Computed values

With r²SCAN, we obtain for HfTiNb6 in Cmmm a main component Vzz of the EFG tensor at Hf of -3.21 ×10²¹ V/m², an EFG asymmetry parameter η at the Hf site of 0.17, a magnitude of e²qQ/h at the Hf site of 262 MHz, a maximum hafnium nuclear quadrupole resonance (NQR) frequency of 55.9 MHz, a main component Vzz of the EFG tensor at Ti of 1.07 ×10²¹ V/m² and an EFG asymmetry parameter η at the Ti site of 0.28. With r²SCAN+rVV10, we obtain for 3R-Nb₂CS₂ an intraband plasma frequency of 3.95 eV, an rms Fermi velocity ⟨v_F²⟩^(1/2) of 5.58 ×10⁵ m/s, a ρ0λ product of 19.0 ×10⁻¹⁶ Ω m², a minimum plasma energy ħω_p of 1.78 eV, a Drude plasma energy (maximum over directions) of 4.68 eV and a ρ × λ (best axis) of 13.7 ×10⁻¹⁶ Ω m². Calculations on cesium lithium manganese oxide (Cs₂LiMnO₄) in #36 with r²SCAN+U shifted to the HSE06 gap yield a long-wavelength limit of the optical refractive index n∞ of 1.81, a high-frequency dielectric constant of 3.28, a n at 589 nm of 1.86, a long-wavelength refractive-index anisotropy of 0.034, an optical birefringence at 589 nm of 0.041 and an Abbe's number of 25. With r²SCAN, we obtain for rhodium bismuth antimonide (Rh₂BiSb) in #187 a 4d-projected local density of states at the Fermi level per eV per rhodium atom of 0.54, a 6s-projected local density of states at the Fermi level per eV per bismuth atom of 0.072, a 6p-projected local density of states at the Fermi level per eV per bismuth atom of 0.36, a 5s-projected local density of states at the Fermi level per eV per antimony atom of 0.051 and a 5p-projected local density of states at the Fermi level per eV per antimony atom of 0.38. With r²SCAN+U, we obtain for Nb₃W(PO₄)₆ in #146 a stiffness matrix element C15 of -3.0 GPa. Calculations on LiAlSiO4·H2O in Pna21 with r²SCAN yield a number of 2p electrons per oxygen atom in filled states of 5.2 and a centroid of the occupied O 2p PDOS (E_VBM = 0) of -2.49 eV. With r²SCAN, we obtain for the La-Ni-Cu-Ga compound LaNiCuGa in #160 a real dielectric function ε1(633 nm) of -5.5 and an imaginary permittivity ε″ at 633 nm of 15. Calculations on calcium cadmium selenide (Ca₅CdSe₆) in #12 with r²SCAN+rVV10 yield a mean atoms-in-molecules (AIM) charge on Ca of 1.50 e, a mean atoms-in-molecules (AIM) charge on Cd of 0.94 e and a mean atoms-in-molecules (AIM) charge on Se of -1.40 e. Calculations on ordered CoAs₀.₅P₀.₅ in #11 with r²SCAN yield a stiffness matrix element C46 of -6.8 GPa. With r²SCAN, we obtain for the Mg-Ir-Zn compound Mg₈Ir₂Zn in #12 a L* (CIELAB colour) of 84, a CIELAB a* of -1, a b* (CIELAB color) of 2 and a chroma in the CIE L*a*b* colour space of 2. Calculations on cobalt arsenide (Co₂As) in #225 with r²SCAN yield an imaginary part of the interband dielectric function at 0.5 eV of 21, an imaginary part of the interband dielectric function at 0.75 eV of 17, an imaginary part of the interband dielectric function at 1 eV of 18, an imaginary part of the interband dielectric function at 1.25 eV of 24, an imaginary part of the interband dielectric function at 1.5 eV of 27 and an imaginary part of the interband dielectric function at 2 eV of 15. With r²SCAN, we obtain for the Ti-Nb-Co compound TiNbCo in #63 a μ0M of 0.23 T and a spin polarization at EF of 16 %. Calculations on bismuth vanadium oxide (Bi₄V₂O₁₁) in #1 with r²SCAN+rVV10 yield a density-of-states mass of conduction electrons of 8.7 m_0, an effective density of states at the conduction band edge at 300 K of 6.5e+20 per cm³, a spacing of the two lowest CBs of 0.03 eV, a mh* of 5.1 m_0, a mdh* of 4.9 m_0 and an effective density of states in the valence band at 300 K of 2.7e+20 per cm³. With r²SCAN shifted to the HSE06 gap, we obtain for cerium actinium copper nitride (Ce₂AcCuN₄) in #63 a long-wavelength limit of the optical refractive index n∞ of 3.15, a high-frequency dielectric constant of 9.90, a n at 589 nm of 3.84, a long-wavelength refractive-index anisotropy of 0.080, an optical birefringence at 589 nm of 0.323 and a photon energy at which the direct absorption coefficient reaches 1 μm⁻¹ of 1.84 eV. Calculations on nickel gold selenide (Ni₅AuSe₈) in #216 with r²SCAN yield a μ0M of 0.065 T and a spin polarization at EF of 61 %. With r²SCAN+rVV10 shifted to the HSE06 gap, we obtain for C17H21NO in P-1 a photon energy at which the direct absorption coefficient reaches 1 μm⁻¹ of 4.20 eV, a computed onset energy in excess of the band gap Eg of 0.01 eV, a photon energy at which the direct absorption coefficient reaches 10 μm⁻¹ of 4.25 eV, a linear absorption coefficient (direct transitions, 589 nm) of 0.00 per μm and a theoretical maximum power conversion efficiency of a 0.5 μm thick solar cell from direct absorption of 0.0 %. With r²SCAN, we obtain for the Y-Pd-Al compound YPd₃Al₂ in #194 a stiffness matrix element C11 of 219 GPa, a stiffness matrix element C12 of 102 GPa, a stiffness matrix element C13 of 85.2 GPa, a stiffness matrix element C33 of 168 GPa and a stiffness matrix element C44 of 57.6 GPa. Calculations on Sc2NiIr in Fm-3m with r²SCAN yield a reflectance at 450 nm of 32 %, a reflectance at 550 nm of 34 %, a reflectance at 633 nm of 51 % and a reflectance at 650 nm of 53 %. Calculations on strontium platinum bromide (Sr₂PtBr) in #11 with r²SCAN+rVV10 yield a ρλ along the worst axis of 103 ×10⁻¹⁶ Ω m². With r²SCAN, we obtain for the Pd-Ag-Ga compound Pd₆Ag₃Ga in #11 a main component Vzz of the EFG tensor at Ga of 2.59 ×10²¹ V/m², an EFG asymmetry parameter η at the Ga site of 0.79, a magnitude of e²qQ/h at the Ga site of 10.7 MHz and a maximum gallium nuclear quadrupole resonance (NQR) frequency of 5.88 MHz. With r²SCAN, we obtain for potassium lanthanum actinium oxide (K₂LaAcO₄) in #10 a number of 6d electrons per actinium atom in filled states of 1.1, a centroid of the occupied Ac 6d PDOS (E_VBM = 0) of -1.49 eV, a number of 5f electrons per actinium atom in filled states of 0.5, a centroid of the occupied Ac 5f PDOS (E_VBM = 0) of -0.95 eV, a number of 2p electrons per oxygen atom in filled states of 4.9 and a centroid of the occupied O 2p PDOS (E_VBM = 0) of -1.05 eV. Calculations on yttrium nickel antimonide (Y₃Ni₃Sb₄) in #220 with r²SCAN yield a computed bandgap of 0.0 eV. With HSE, we obtain for LaSAt in #166 a computed bandgap of 3.1 eV. With r²SCAN, we obtain for Nb2MoRu in P4/mmm a heat of formation of -0.3 eV atom⁻¹.